{"formula": "AgCsTeS3", "sg": "P21/c", "case": "Mg_Ag, sublattice concentration 1/4", "xc": "DFT (r2SCAN)", "a-axis length [Å]": 7.862, "unit cell dimension b [Å]": 11.02, "lattice parameter c [Å]": 8.725, "average distance from the impurity site to the 4 nearest atoms [Å]": 2.465, "atomic volume change ΔΩ/Ω_0 [%]": -0.428}
{"formula": "epsilon-FeSi", "sg": "P213", "case": "Cd substituting for Fe, 1 in 32", "xc": "DFT (r2SCAN)", "a-axis length [Å]": 4.427, "average distance from the impurity site to the 13 nearest atoms [Å]": 2.629, "atomic volume change ΔΩ/Ω_0 [%]": 1.611}
{"formula": "In2STe2", "sg": "Fdd2", "xc": "DFT (PBEsol)", "a-axis length [Å]": 10.98, "unit cell dimension b [Å]": 11.12, "lattice parameter c [Å]": 13.11}
{"formula": "MgLa2CoO6", "sg": "R-3", "case": "Ir substituting for Co, 1 in 4", "xc": "DFT (r2SCAN)", "a-axis length [Å]": 5.516, "lattice parameter c [Å]": 13.26, "average distance from the impurity site to the 6 nearest atoms [Å]": 1.939, "atomic volume change ΔΩ/Ω_0 [%]": 1.871}
{"formula": "Si6C5Ge", "sg": "C222", "xc": "DFT (r2SCAN)", "a-axis length [Å]": 4.563, "unit cell dimension b [Å]": 13.60, "lattice parameter c [Å]": 4.561}
{"formula": "V2SrO5", "sg": "Pmmn", "case": "Fe_V, sublattice concentration 1/8", "xc": "DFT (r2SCAN)", "a-axis length [Å]": 3.696, "unit cell dimension b [Å]": 11.23, "lattice parameter c [Å]": 5.117, "average distance from the dopant site to its nearest neighbor [Å]": 1.764, "atomic volume change ΔΩ/Ω_0 [%]": -0.080}
{"formula": "Al2Co3Nb", "sg": "P4/mmm", "xc": "DFT (r2SCAN)", "a-axis length [Å]": 2.780, "lattice parameter c [Å]": 9.411}
{"formula": "Cu3Pd3Mg2", "sg": "Pmmm", "xc": "DFT (r2SCAN)", "a-axis length [Å]": 3.904, "unit cell dimension b [Å]": 4.010, "lattice parameter c [Å]": 7.119}